Computed values

Crystal	Space group	Theory	avg. Bader vol. (Co) [Å^3]	avg. Bader vol. (C) [Å^3]	avg. Bader vol. (N) [Å^3]	avg. Bader vol. (H) [Å^3]	avg. Bader vol. (S) [Å^3]	avg. Bader vol. (Br) [Å^3]
C15H13Br2CoN5S	P-1, #2	r2SCAN+rVV10	12.5	10.8	13.1	6.5	28.6	39.6